Computed values

Calculations on tetragonal ScTaO4 (space group #109) with r2SCAN yield a lowest optical phonon frequency at Γ (imaginary shown as negative) of 99.26 cm-1, an orientationally averaged electronic relative permittivity εr,∞ of 4.778, a static refractive index n(0) averaged over directions of 2.186 and an optical anisotropy Δn (ne − no) of 0.079. With HSE06, we obtain for trigonal CV2 (space group #164) (+1% axial strain in the [0001] direction) a lowest optical phonon frequency at Γ (imaginary shown as negative) of 203.4 cm-1. Calculations on trigonal ordered InP0.5As0.25Sb0.25 (space group #156) (-3% biaxial strain parallel to (0001)) with PBEsol yield a lowest optical phonon frequency at Γ (imaginary shown as negative) of 25.86 cm-1. With HSE06, we obtain for MnCo2Sn (space group Fm-3m) (-3% biaxial strain in the (001) plane) (remark: doubtful) a lowest optical phonon frequency at Γ (imaginary shown as negative) of 149.9 cm-1. Calculations on Zn3InAlS6 (space group R3m) (on the lattice of Zn3GaAlS6) with rVV10 yield a lowest optical phonon frequency at Γ (imaginary shown as negative) of 30.78 cm-1. Calculations on tetragonal CaAcGaO4 (space group #107) with MACE-MPA-0 (machine-learned potential) yield a lowest optical phonon frequency at Γ (imaginary shown as negative) of 88.06 cm-1. With PBEsol, we obtain for monoclinic Na2HfBr6 (space group #12) a lowest optical phonon frequency at Γ (imaginary shown as negative) of 32.48 cm-1, an orientationally averaged electronic relative permittivity εr,∞ of 3.556 and a static refractive index n(0) averaged over directions of 1.886. With MACE-MPA-0 (machine-learned potential), we obtain for hexagonal GdCuO2 (space group #194) (-1% biaxial strain parallel to (0001)) a lowest optical phonon frequency at Γ (imaginary shown as negative) of 32.23 cm-1. With HSE06, we obtain for rhombohedral ordered Cd0.6Hg0.4S (space group #160) (-3% axial strain in the [0001] direction) a lowest optical phonon frequency at Γ (imaginary shown as negative) of 22.96 cm-1. Calculations on cubic YIr4In (space group #216) with PBEsol yield a lowest optical phonon frequency at Γ (imaginary shown as negative) of -59.08 cm-1. With PBEsol, we obtain for Sr3V2O8 (space group R-3m) (-1.2% biaxial strain in the (0001) plane) a lowest optical phonon frequency at Γ (imaginary shown as negative) of -68.69 cm-1, an orientationally averaged electronic relative permittivity εr,∞ of 3.954, a static refractive index n(0) averaged over directions of 1.988 and an optical anisotropy Δn (ne − no) of 0.010. Calculations on B2CTe (space group I-42d) with LDA yield a lowest optical phonon frequency at Γ (imaginary shown as negative) of 175.8 cm-1. Calculations on Hf2TeSe4S2 (space group C2) with rVV10 yield a lowest optical phonon frequency at Γ (imaginary shown as negative) of 38.76 cm-1. Calculations on triclinic Sr2IrBiO6 (space group #2) with r2SCAN (remark: not the ground state; doubtful) yield a lowest optical phonon frequency at Γ (imaginary shown as negative) of 92.14 cm-1. Calculations on orthorhombic PbGeS2 (space group #38) with r²SCAN+rVV10 yield a lowest optical phonon frequency at Γ (imaginary shown as negative) of -173.6 cm-1. With SevenNet-l3i5+D3(BJ) (machine-learned potential), we obtain for orthorhombic BS (space group #42) a lowest optical phonon frequency at Γ (imaginary shown as negative) of 179.6 cm-1. With r2SCAN, we obtain for MgLuNO (space group Pmma) a lowest optical phonon frequency at Γ (imaginary shown as negative) of 75.23 cm-1, an orientationally averaged electronic relative permittivity εr,∞ of 4.562 and a static refractive index n(0) averaged over directions of 2.136. Calculations on rhombohedral CoAgCu3 (space group #160) with r2SCAN yield a lowest optical phonon frequency at Γ (imaginary shown as negative) of 52.08 cm-1. Calculations on hexagonal BaAg2Al3 (space group #191) with PBEsol yield a lowest optical phonon frequency at Γ (imaginary shown as negative) of 89.54 cm-1, a 300 K lattice-scattering resistivity in the basal plane of 19.59 uOhm cm, a phonon-limited electrical resistivity ρc at room temperature of 12.65 uOhm cm, an electron-phonon coupling parameter of 0.369 and an electron mean free path at room temperature of 10.30 nm. Calculations on trigonal Sn3Ge8Pb (space group #156) (-2.25% biaxial strain parallel to (11-20)) with optPBE-vdW yield a lowest optical phonon frequency at Γ (imaginary shown as negative) of 21.55 cm-1. With r2SCAN, we obtain for SrCdBiF (space group P4/nmm) (+2% uniaxial strain along [110]) a lowest optical phonon frequency at Γ (imaginary shown as negative) of 40.17 cm-1. With r2SCAN, we obtain for orthorhombic Fr2CuAgO4 (space group #38) (+3% axial strain in the [100] direction) a lowest optical phonon frequency at Γ (imaginary shown as negative) of 41.99 cm-1. With PET-OMat-S (machine-learned potential), we obtain for tetragonal Ir2PdGa3 (space group #123) a lowest optical phonon frequency at Γ (imaginary shown as negative) of 46.64 cm-1. Calculations on tetragonal PtTeO4 (space group #82) with PET-MAD-S 1.6 (machine-learned potential) yield a lowest optical phonon frequency at Γ (imaginary shown as negative) of 144.6 cm-1.